First-principles data

With HSE06 hybrid DFT, we obtain for tetragonal Li3NbS4 (#121) a computed band gap of 3.40 eV. As measured, MnO (manganosite, Fm-3m) has a band gap of 3.6 eV. With HSE06 hybrid DFT, we obtain for B8 manganese monoxide a computed band gap of 3.03 eV.